Formula & Symmetry & Case & Functional & E_strain [meV atom⁻¹] & Shear stress σ_s [GPa] \\
\hline
Zr5Co & P4/mmm & +3% shear strain between [100] and [001] & EAM (force field) & 3.318 & 1.731 \\
CaFe₂Al₃ intermetallic & P4/mmm, no. 123 & +1.12% shear strain between [110] and [001] & MACE-MPA-0 (machine-learned potential) & 0.446 & 0.815 \\